DFT results

According to DFT (r2SCAN), RbSrScF<sub>6</sub> (Imma) has an energy separation between the two highest valence bands of 0.04 eV. At the r²SCAN+rVV10 level, HgAs (R-3m) shows an energy separation between the two highest valence bands of 0.63 eV.